First-principles data

We ran SevenNet-l3i5 (machine-learned potential) on Ti4CoIrAl4 (space group P-1) and found that its V/N is 14.9 Å3/atom.

When CaZn3O4 (space group R-3m) is calculated with rigid-ion Morse (force field), the V/N is 10.1 Å3/atom.